DFT results

We ran DFT (r2SCAN) on O vacancy in the vicinity of the a-In3GaZn2O8/a-HfO2 interface (site with 3 Ga and 1 Zn neighbors in amorphous In3GaZn2O8, 5.0 Å away from interface 1) (remark: one site in one model; shallow levels aren't counted; the defect moves or rebonds away from this site; a lower structure may be missing) and found that its charge state stable throughout the band gap of amorphous In3GaZn2O8 is 2 e.
When H interstitial near the amorphous Al2O3/amorphous In3GaZn2O8 interface (5.8 Å deep in the amorphous Al2O3 measured from interface #1, number of bonds: 1 to O for charge +1 e, 2 to Al for charge -1 e) is calculated with DFT (r2SCAN) (remark: one site in one model; shallow levels aren't counted; its depth differs with its charge), the charge state stable throughout the band gap of amorphous In3GaZn2O8 is 1 e.